Simulation summary

A neutral S-on-Se antisite defect in Hf3S4Se2 (P31m, #157) (27-atom cell, from the pure elements) was studied in r2SCAN+rVV10 (remark: doubtful: it includes the strain energy of another functional's geometry), where its E_form equals -0.5 eV. Within BEEF-vdW, a neutral vacant N site (site 4 of 4) in ScIn6GaN8 (C2/m, #12) (32-atom cell, from the pure elements) (remark: doubtful: it includes the strain energy of another functional's geometry) is found to have an E_form of 1.1 eV. Within SevenNet-l3i5 (machine-learned potential), a neutral Pt vacancy in YPtPdIn (P-3m1) (32-atom cell, from the pure elements) is found to have an E_form of 1.6 eV. Within r2SCAN, a neutral Zn vacancy in SrZnBiSb (C2/m) (32-atom cell, from the pure elements) is found to have an E_form of 0.3 eV. A neutral Ni-on-Zn antisite (site 5 of 5) in Y2NiZn7 (P-4m2) (30-atom cell, from the pure elements) was studied in HSE06 (remark: doubtful: it includes the strain energy of another functional's geometry), where its E_form equals 0.0 eV. A neutral O interstitial in Cu4In3AlO8 (C2/m, #12) (32-atom cell, from the pure elements) was studied in PBEsol, where its E_form equals -0.5 eV. Within r2SCAN-L, a neutral vacant In site in Rb2TlInO4 (P2/m, #10) (32-atom cell, from the pure elements) (remark: doubtful: it includes the strain energy of another functional's geometry) is found to have an E_form of 8.4 eV. Within PBEsol, a neutral Ca-on-Sr antisite defect in SrCaIr2Si2 (P4mm, #99) (24-atom cell, from the pure elements) is found to have an E_form of -0.1 eV. A neutral vacant Se site (site 1 of 3) in Pt5S4Se3Te3 (P1, #1) (30-atom cell, from the pure elements) was studied in rVV10, where its E_form equals 1.4 eV. A neutral vacant Au site (site 2 of 2) in Ba2Au3Cu (Fmmm, #69) (36-atom cell, from the pure elements) was studied in PBEsol, where its E_form equals 1.2 eV. A neutral Ni vacancy in V7Ni (Im-3m) (32-atom cell, Ni-rich) was studied in PBEsol, where its E_form equals 2.9 eV. A neutral As-on-Sb antisite defect (site 2 of 3) in Ga7AsSb6 (Imm2, #44) (28-atom cell, from the pure elements) was studied in PET-OMAD-S (machine-learned potential), where its E_form equals -0.3 eV. Within PBEsol, a neutral Se-on-Hg antisite in Hg2Zn3S4Se (I-4m2) (30-atom cell, from the pure elements) is found to have an E_form of 1.9 eV. Within SOGGA, a neutral vacant Ir site (5-fold site) in La2TiIr3Si4 (P-4m2, #115) (30-atom cell, from the pure elements) (remark: doubtful: it includes the strain energy of another functional's geometry) is found to have an E_form of 2.5 eV. A neutral vacant Te site (site 3 of 3) in Hf2Zr2S5Te3 (P1, #1) (24-atom cell, from the pure elements) was studied in LDA (remark: doubtful: it includes the strain energy of another functional's geometry), where its E_form equals 3.0 eV. Within PET-MAD-S 1.6 (machine-learned potential), neutral B in an interstitial position in Mg2Au9Zn (P4/mmm, #123) (24-atom cell, from the pure elements) is found to have an E_form of 1.6 eV. Within MACE-MPA-0 (machine-learned potential), a neutral vacant Pt site (next to 3 Ni and 9 Pt) in CoPt2Ni2 (R3m, #160) (35-atom cell, from the pure elements) is found to have an E_form of 1.1 eV. Within PET-OMAD-S (machine-learned potential), a neutral vacant Zn site in PtZn3 (Pm-3m, #221) (32-atom cell, Zn-rich) is found to have an E_form of 1.0 eV. Within rev-vdW-DF2, a neutral Nb interstitial in TaNb2MoS8 (P-6m2, #187) (48-atom cell, from the pure elements) (remark: doubtful: it includes the strain energy of another functional's geometry) is found to have an E_form of -2.2 eV. A neutral vacant O site (site 1 of 2) in Sr3MoO6 (R-3, #148) (40-atom cell, from the pure elements) was studied in HSE06, where its E_form equals 4.7 eV. A neutral vacant P site (6-fold site) in ScNi6P4 (P-6m2, #187) (33-atom cell, from the pure elements) was studied in r2SCAN, where its E_form equals 1.5 eV. Within MACE-MPA-0 (machine-learned potential), a neutral vacant N site (site 5 of 6) in Ga3AlB4N8 (Cm, #8) (32-atom cell, from the pure elements) (remark: doubtful: it includes the strain energy of another functional's geometry) is found to have an E_form of 1.7 eV. A neutral Pd vacancy in V6RuPd (Pm-3) (32-atom cell, from the pure elements) was studied in r2SCAN, where its E_form equals 4.2 eV. A neutral vacant Sr site in Sr2CaLaIr (P4/mmm, #123) (30-atom cell, from the pure elements) was studied in PBEsol, where its E_form equals 1.2 eV. A neutral vacant Ca site (site 2 of 2) in Ca3InN3 (Cmcm, #63) (28-atom cell, from the pure elements) was studied in HSE06 (remark: doubtful: it includes the strain energy of another functional's geometry), where its E_form equals 6.4 eV. Within vdW-DF-cx, a neutral vacant Pt site in Ta6PtSn (Pm-3, #200) (32-atom cell, from the pure elements) (remark: doubtful: it includes the strain energy of another functional's geometry) is found to have an E_form of 5.6 eV. Within rev-vdW-DF2, neutral N in an interstitial position in VWRh6 (P-6m2, #187) (24-atom cell, from the pure elements) (remark: doubtful: it includes the strain energy of another functional's geometry) is found to have an E_form of 1.4 eV. A neutral C-on-N antisite defect (site 1 of 5) in Ta5VCN5 (P3m1, #156) (48-atom cell, from the pure elements) was studied in PBEsol, where its E_form equals 1.9 eV. A neutral Pt vacancy (8-fold site) in Ca2ZrPt3Ge4 (P-4m2) (30-atom cell, from the pure elements) was studied in PET-OMat-S (machine-learned potential), where its E_form equals 2.6 eV. A neutral vacant S site (5-fold site) in Sr4GeS5 (I4, #79) (40-atom cell, from the pure elements) was studied in PET-MAD-S 1.6 (machine-learned potential), where its E_form equals 4.0 eV. A neutral vacant N site (5-fold site) in Ca2VN3 (Cmc21, #36) (36-atom cell, from the pure elements) was studied in MACE-MPA-0 (machine-learned potential), where its E_form equals 2.9 eV. A neutral La-on-Au antisite defect in Ca3LaAu4 (Im-3m, #229) (32-atom cell, from the pure elements) was studied in PBEsol, where its E_form equals 2.3 eV.